First-principles data

1. monoclinic Rb₂Ag₂ThS₄ (C2/m): r²SCAN mean distance from the Rb site to its 11 nearest neighbours 3.601 Å